CuAu-I-type MnPd (strained +1.5% in shear between [100] and [001]) was studied in PBE, where its calculated E_gap equals 0.00 eV.
HfTiV2O8 [#6] (+2.4% (010) biaxial strain) was studied in PBE, where its calculated E_gap equals 0.21 eV.
Li16Ta2N8O [R-3] was studied in PBEsol, where its calculated E_gap equals 3.36 eV.
Within PBE+D3(BJ), MnVS4 [#187] is found to have a calculated E_gap of 0.00 eV.